Computed values

We ran r2SCAN+U+rVV10 shifted to the HSE06 gap on NaTl3Fe2Cl8 [No. 5] and found that its long-wavelength limit of the optical refractive index n∞ is 1.87, its electronic dielectric constant is 3.49, its refractive index at 589 nm is 1.92, its long-wavelength refractive-index anisotropy is 0.054, its birefringence value (Δn) at λ = 589 nm is 0.061 and its V-number is 26.

When Ba3Fe2WO9 [No. 164] is calculated with r2SCAN+U shifted to the HSE06 gap, the long-wavelength limit of the optical refractive index n∞ is 2.21, the electronic dielectric constant is 4.87, the refractive index at 589 nm is 2.29, the long-wavelength refractive-index anisotropy is 0.024, the birefringence value (Δn) at λ = 589 nm is 0.031 and the V-number is 19.

When MgMnGe2O6 [C2/c] is calculated with r2SCAN+U shifted to the HSE06 gap, the long-wavelength limit of the optical refractive index n∞ is 1.82, the electronic dielectric constant is 3.31, the refractive index at 589 nm is 1.85, the long-wavelength refractive-index anisotropy is 0.032, the birefringence value (Δn) at λ = 589 nm is 0.033 and the V-number is 33.

We ran r2SCAN shifted to the HSE06 gap on CsAgF3 [No. 140] and found that its long-wavelength limit of the optical refractive index n∞ is 2.24, its electronic dielectric constant is 5.01, its refractive index at 589 nm is 2.98, its long-wavelength refractive-index anisotropy is 0.609, its birefringence value (Δn) at λ = 589 nm is 1.468 and its direct optical absorption onset E_onset at 1 μm⁻¹ is 2.11 eV.

We ran r2SCAN+U shifted to the HSE06 gap on FeRhTeO6 [No. 102] and found that its long-wavelength limit of the optical refractive index n∞ is 2.37, its electronic dielectric constant is 5.63, its refractive index at 589 nm is 2.53, its long-wavelength refractive-index anisotropy is 0.203, its birefringence value (Δn) at λ = 589 nm is 0.226 and its direct optical absorption onset E_onset at 1 μm⁻¹ is 2.75 eV.

We ran r2SCAN shifted to the HSE06 gap on Rb3Lu(BO3)2 [No. 164] and found that its long-wavelength limit of the optical refractive index n∞ is 1.66, its electronic dielectric constant is 2.76, its refractive index at 589 nm is 1.68, its long-wavelength refractive-index anisotropy is 0.040, its birefringence value (Δn) at λ = 589 nm is 0.042 and its V-number is 58.

When KMn(PO4)2 [No. 2] is calculated with r2SCAN+U shifted to the HSE06 gap, the long-wavelength limit of the optical refractive index n∞ is 2.56, the electronic dielectric constant is 6.57, the long-wavelength refractive-index anisotropy is 1.381, the birefringence value (Δn) at λ = 589 nm is 1.530, the direct optical absorption onset E_onset at 1 μm⁻¹ is 1.09 eV and the calculated absorption edge offset above Eg is 0.06 eV.

When Li4Pm3TmTe8 [R-3m] is calculated with r2SCAN+rVV10 shifted to the HSE06 gap, the long-wavelength limit of the optical refractive index n∞ is 2.80, the electronic dielectric constant is 7.86, the refractive index at 589 nm is 3.26, the long-wavelength refractive-index anisotropy is 0.131, the birefringence value (Δn) at λ = 589 nm is 0.272 and the direct optical absorption onset E_onset at 1 μm⁻¹ is 2.58 eV.

We ran r2SCAN+rVV10 shifted to the HSE06 gap on Li3Y2PuTe6 [No. 12] and found that its long-wavelength limit of the optical refractive index n∞ is 2.68, its electronic dielectric constant is 7.20, its refractive index at 589 nm is 3.01, its long-wavelength refractive-index anisotropy is 0.142, its birefringence value (Δn) at λ = 589 nm is 0.251 and its direct optical absorption onset E_onset at 1 μm⁻¹ is 2.00 eV.

When ordered Rb0.5Li0.5ReO4 [No. 12] is calculated with r2SCAN shifted to the HSE06 gap, the long-wavelength limit of the optical refractive index n∞ is 1.80, the electronic dielectric constant is 3.24, the refractive index at 589 nm is 1.84, the long-wavelength refractive-index anisotropy is 0.033, the birefringence value (Δn) at λ = 589 nm is 0.035 and the V-number is 31.

We ran r2SCAN shifted to the HSE06 gap on Na2BaSr2Sn2 [R-3m] and found that its long-wavelength limit of the optical refractive index n∞ is 3.64, its electronic dielectric constant is 13.2, its refractive index at 589 nm is 3.41, its long-wavelength refractive-index anisotropy is 0.085, its birefringence value (Δn) at λ = 589 nm is 1.067 and its direct optical absorption onset E_onset at 1 μm⁻¹ is 1.04 eV.

When ordered YSBr0.5Cl0.5 [No. 25] is calculated with r2SCAN+rVV10 shifted to the HSE06 gap, the long-wavelength limit of the optical refractive index n∞ is 2.09, the electronic dielectric constant is 4.37, the refractive index at 589 nm is 2.17, the long-wavelength refractive-index anisotropy is 0.131, the birefringence value (Δn) at λ = 589 nm is 0.168 and the V-number is 19.

When Co2As2O7 [No. 8] is calculated with r2SCAN+U shifted to the HSE06 gap, the long-wavelength limit of the optical refractive index n∞ is 1.87, the electronic dielectric constant is 3.48, the refractive index at 589 nm is 1.90, the long-wavelength refractive-index anisotropy is 0.015, the birefringence value (Δn) at λ = 589 nm is 0.017 and the V-number is 35.

We ran r2SCAN+rVV10 shifted to the HSE06 gap on KGaTe3 [No. 1] and found that its long-wavelength limit of the optical refractive index n∞ is 2.56, its electronic dielectric constant is 6.55, its refractive index at 589 nm is 3.00, its long-wavelength refractive-index anisotropy is 0.425, its birefringence value (Δn) at λ = 589 nm is 0.668 and its direct optical absorption onset E_onset at 1 μm⁻¹ is 2.18 eV.

We ran r2SCAN shifted to the HSE06 gap on CuSeO4 [No. 15] and found that its long-wavelength limit of the optical refractive index n∞ is 1.75, its electronic dielectric constant is 3.05, its refractive index at 589 nm is 1.78, its long-wavelength refractive-index anisotropy is 0.124, its birefringence value (Δn) at λ = 589 nm is 0.133 and its V-number is 36.

When C6H22B10Ge2 [P2/c] is calculated with r2SCAN+rVV10 shifted to the HSE06 gap, the long-wavelength limit of the optical refractive index n∞ is 1.79, the electronic dielectric constant is 3.20, the refractive index at 589 nm is 1.82, the long-wavelength refractive-index anisotropy is 0.020, the birefringence value (Δn) at λ = 589 nm is 0.023 and the V-number is 40.